According to PBE, W2MoSi6(110) (Fmmm) (3.9 Å film) has a vacuum work function of 4.89 eV. As measured, InAs (phase not stated) has a work function of 4.5 eV (2e+17 carriers per cm³, 4 K, electron field emission). At the PBEsol level, NaCl-type InAs(001) (8.5 Å film) shows a vacuum work function of 4.75 eV.